| formula | system | theory | d$_{min}$(O_molecule–Hf_surface) [Å] | d$_{min}$(Ru_molecule–O_surface) [Å] | Δd$_{max}$(Ru–O)/d$_0$ upon adsorption [%] | Bader net charge of the adsorbate [e] |
|---|---|---|---|---|---|---|
| OH-covered m-HfO$_2$($\bar{1}$11) (terminal hydroxyls: 2.3 nm⁻², bridging hydroxyls: 2.3 nm⁻²) | RuO4 adsorbed, slab cell with a surface area of 1.31 nm² | r²SCAN+rVV10 | 2.14 | 2.14 | 7 | -0.32 |